r²SCAN predicts that the (001) facet of Ca1 La1 Na6 Te2 in P4/nmm, #129 has a surface energy γ of 0.20 J m-2.

r²SCAN predicts that the (114) surface of Fe2Co7Al2B8 in I-4m2 has a surface energy γ of 2.19 J m-2.

r²SCAN predicts that the (0001) facet of cesium selenite in P-3m1, #164 (remark: may be polar) has a surface energy γ of 0.45 J m-2.

r2SCAN+rVV10 gives the (310) facet of xenon difluoride in I4/mmm, #139 a surface energy γ of 0.19 J m-2.

r²SCAN predicts that the (211) surface of LaErSc2O6 in Pmc21 has a surface energy γ of 1.32 J m-2.

r²SCAN gives the (10-12) facet of Ac5 Ge1 Pb3 in P6<sub>3</sub>/mcm, #193 (remark: perhaps lowered by a distortion) a surface energy γ of 0.72 J m-2.

r²SCAN gives the (110) surface of Zn4SeS3 in P-43m a surface energy γ of 0.51 J m-2.

GGA-PBEsol gives the (331) surface of TiNbRu2 in Fm-3m a surface energy γ of 2.54 J m-2.

r²SCAN predicts that the (112) facet of C4 Sc3 Tc1 in Immm, #71 has a surface energy γ of 1.76 J m-2.

r2SCAN+rVV10 predicts that the (11-1) surface of OF in C2/c has a surface energy γ of 0.13 J m-2.

r2SCAN+rVV10 predicts that the (011) surface of Rb2SnTe4 in Pnma (remark: perhaps lowered by a distortion) has a surface energy γ of 0.31 J m-2.

r²SCAN predicts that the (100) surface of orthorhombic BeSiN2 in Pna21 has a surface energy γ of 2.62 J m-2.

r²SCAN gives the (011) facet of Ti1 W1 in Cmmm, #65 a surface energy γ of 2.67 J m-2.

r²SCAN gives the (11-21) facet of B1 Ge2 Os3 Sc3 in P-6, #174 a surface energy γ of 1.93 J m-2.

GGA-PBEsol gives the (001) surface of BaCu3AuTe2 in P4/nmm a surface energy γ of 0.50 J m-2.

r²SCAN predicts that the (10-17) surface of CaNiAl4Ge2 in R-3m (no spin) has a surface energy γ of 1.16 J m-2.

r2SCAN+rVV10 predicts that the (02-21) facet of As3 Cd3 Hg3 Se12 Sn1 Tl1 in R3, #146 has a surface energy γ of 0.45 J m-2.

r²SCAN predicts that the (10-13) surface of Mn3CoNi2 in P-3m1 has a surface energy γ of 2.52 J m-2.

r2SCAN+rVV10 predicts that the (100) facet of trifluorosulfonium tetrafluoroborate in I222, #23 has a surface energy γ of 0.06 J m-2.

r²SCAN gives the (010) facet of O6 Pt2 Sn1 in P2<sub>1</sub>/c, #14 a surface energy γ of 1.85 J m-2.

r²SCAN predicts that the (102) facet of Ba2 O5 Sc2 in P4/mmm, #123 has a surface energy γ of 0.64 J m-2.

r²SCAN gives the (121) surface of Sc6Ag5 in Immm a surface energy γ of 1.25 J m-2.

r²SCAN predicts that the (2-11) surface of ZnHf2Zr3Ta2O16 in P1 has a surface energy γ of 1.26 J m-2.

r²SCAN predicts that the (11-21) surface of Ti5Si3C in P63/mcm has a surface energy γ of 2.41 J m-2.

r2SCAN+rVV10 gives the (110) facet of magnesium arsenide in Fdd2, #43 a surface energy γ of 0.81 J m-2.

r2SCAN+rVV10 predicts that the (103) facet of ordered Cd<sub>0.5</sub>Zn<sub>0.5</sub>GeAs<sub>2</sub> in I-4, #82 has a surface energy γ of 0.83 J m-2.

r2SCAN+U gives the (100) surface of K5CuO2(O2) in Cc (remark: perhaps lowered by a distortion) a surface energy γ of 0.36 J m-2.

r2SCAN+rVV10 predicts that the (210) facet of tin disulfide in Fd-3m, #227 has a surface energy γ of 0.53 J m-2.

r²SCAN gives the (11-1) facet of La4 O9 Sr3 in Cc, #9 a surface energy γ of 0.95 J m-2.

r²SCAN gives the (010) facet of Pd1 Sc1 Zn1 in Cmcm, #63 a surface energy γ of 1.46 J m-2.

r2SCAN+rVV10 gives the (2-1-13) facet of tungsten disulfide in P31m, #157 a surface energy γ of 0.52 J m-2.

r²SCAN predicts that the (211) facet of strontium aluminum niobate in Fm-3m, #225 has a surface energy γ of 1.51 J m-2.